Computed values

InGa4P2As3 [Imm2] (-4.5% biaxial strain in the (001) plane) was studied in HSE06, where its maximum first-shell bond length around gallium equals 2.415 Å and its (001) out-of-plane strain equals 3.764 %. Within PET-OMat-S (machine-learned potential), Ge1 La6 S2 Te3 [C2/m] is found to have a mean atomic volume of 31 Å3/atom. Within EAM (force field), Al2 Cu3 Pt3 [Pmmm] (remark: doubtful: it relaxed to a cell whose proportions differ from the given one's by over 8%) is found to have a lowest optical-branch frequency at the BZ center (negative for an imaginary mode) of 77.76 cm^-1. Within HSE06, PbF2 [P4/nmm] is found to have a lattice parameter a of 3.820 Å, a unit-cell parameter c of 6.547 Å, a calculated density of 8.522 g/cm³ and an average nearest-neighbor distance of 2.534 Å. In the lab, PbF2 (phase not stated) shows a density of 8.24 g/cm³ (293 K, one of two values).